Mg2Ge4S3Se3 (Cm) by DFT-r2SCAN => CBM effective mass 0.24 mₑ
CaMoN2 (P63/mmc, No. 194) by mTASK (remark: doubtful: the gap is so narrow that the bands may be inverted) => CBM effective mass 0.44 mₑ
NaInSnF6 (P312) by DFT-HSE06 => CBM effective mass 0.62 mₑ
ScBi3Se4Te2 (Cm, No. 8) by rVV10 => CBM effective mass 0.25 mₑ
CaMgHf2O6 (Imm2) by DFT-HSE06 => CBM effective mass 0.60 mₑ
FrRbKNaOBr2 (Imm2, No. 44) by DFT-PBEsol => CBM effective mass 0.32 mₑ
NaCuF2 (R-3m, No. 166) by DFT-PBEsol => CBM effective mass 1.09 mₑ
CaPdO3 (R-3, No. 148) by mTASK => CBM effective mass 5.12 mₑ
MgBeZn2O4 (P3m1, No. 156) by DFT-PBEsol => CBM effective mass 0.30 mₑ
MgCd2Zn3Se6 (P3m1, No. 156) by DFT-r2SCAN => CBM effective mass 0.13 mₑ
Cs2OsO2Br4 (C2/m, No. 12) by BEEF-vdW => CBM effective mass 1.06 mₑ
ZnPSe2S (P-1, No. 2) by rVV10 => CBM effective mass 0.18 mₑ
Al3PAsSb (P3m1, No. 156) by WC => CBM effective mass 0.32 mₑ
LiAlS2 (I-42d) by EV93 => CBM effective mass 0.47 mₑ
Mg3CdO4 (R-3m, No. 166) by TASK => CBM effective mass 0.52 mₑ
As2OSe2 (C2/m) by rVV10 (remark: doubtful) => CBM effective mass 0.27 mₑ
BaMgCO3F2 (P63/m, No. 176) by DFT-PBEsol => CBM effective mass 1.32 mₑ
Hg2ZnSeTe2 (I-4m2) by TASK => CBM effective mass 0.04 mₑ
LiO2Cl (Cmcm, No. 63) by DFT-r2SCAN => CBM effective mass 1.82 mₑ
Sc2Ga2AlN5 (R3m, No. 160) by r²SCAN+rVV10 => CBM effective mass 0.25 mₑ
NaIrSe2 (R-3m, No. 166) by DFT-r2SCAN => CBM effective mass 0.31 mₑ
AgBi3O6 (P2/m, No. 10) by DFT-PBEsol (remark: doubtful: two programs disagree under PBEsol) => CBM effective mass 4.14 mₑ
Ga2S2BrI (Pmm2, No. 25) by rVV10 (remark: doubtful) => CBM effective mass 0.96 mₑ
LaRhH6 (R-3m, No. 166) by TASK => CBM effective mass 0.57 mₑ
La2YTl3Se6 (C2/m, No. 12) by DFT-PBEsol => CBM effective mass 0.70 mₑ
Sn2Pt2S3Se5 (Pm, No. 6) by rVV10 (remark: doubtful) => CBM effective mass 0.76 mₑ
CsLi2ScBr6 (R-3, No. 148) by DFT-PBEsol (remark: doubtful) => CBM effective mass 2.78 mₑ
Sr2AgP (R-3m, No. 166) by LAK => CBM effective mass 0.31 mₑ
K2Li4BiAs (Pmm2, No. 25) by DFT-r2SCAN => CBM effective mass 0.20 mₑ
Ti2N2O (I4/mmm, No. 139) by PBEsol+U (remark: doubtful) => CBM effective mass 0.34 mₑ
Hf2N2S (P63/mmc) by DFT-r2SCAN => CBM effective mass 0.44 mₑ
K2ThSnSe2S2 (P2/m) by WC => CBM effective mass 0.79 mₑ